Calculated properties

crystal & case & functional & remark & activation barrier from the separately adsorbed reactants [eV] \\
\hline
HCOOH* + O* → HCOO* + OH* on Mo(321) & - & optB88-vdW//rev-vdW-DF2 & the same calculation in rev-vdW-DF2 missed its lab check & 0.17 \\
reaction Ir(cod)* + O* → Ir* + cyclo[CH(O)CH2CH2CHCHCH2CH2CH]* on Ir(111) & cod: 1,5-cyclooctadiene & r²SCAN+rVV10//rev-vdW-DF2 & the same calculation in rev-vdW-DF2 missed its lab check; only an estimate, as no saddle converged & 3.15 \\
reaction RhCl3* + Zn* → RhCl2* + ZnCl* on the Rh(111) surface & - & optB88-vdW//rev-vdW-DF2 & the same calculation in rev-vdW-DF2 missed its lab check & 0.07 \\
the reaction Ru(CH2CHCH2)2* + O* → Ru(CH2CHCH2)* + CH2CHCH2O* on Ru(0001) & - & rev-vdW-DF2 & this method missed its lab check; the path may rise further; a lower path, on which other bonds change too, may exist; the barrier may be far too high, as the path may not begin at the reactant's lowest pose; only an estimate, as no saddle converged & 1.92 \\